Computed values

With LAK on r2SCAN geometries, we obtain for a Ga atom (bonded to 4 O; 3.05 Å from the defect) at an O vacancy holding one H (charge +1; as H on metal; the missing O was bonded to 3 Ga and 1 Zn; nearest metals Ga at 2.1 Å, Zn at 2.2 Å, Ga at 2.4 Å, Ga at 2.5 Å and Ga at 3.1 Å) in low-density amorphous InGaZnO₄ (5.53 g/cm³) (remark: such values missed their lab check; a learned potential made the glass; the structure isn't a minimum in HSE06) a gallium-71 quadrupolar coupling C_Q of 14.8 MHz.
With r2SCAN, we obtain for a Ga atom (bonded to 5 O; 3.50 Å from the defect) at an O vacancy holding two H (charge +2; as one H on metal and a hydroxyl; the missing O was bonded to 3 Ga; nearest metals Ga at 1.8 Å, Ga at 1.9 Å, Ga at 2.2 Å, Ga at 2.8 Å and Ga at 2.9 Å) in amorphous Ga₂O₃ (remark: such values missed their lab check; a learned potential made the glass) a gallium-71 quadrupolar coupling C_Q of 16.2 MHz and an electric field gradient asymmetry parameter of 0.41.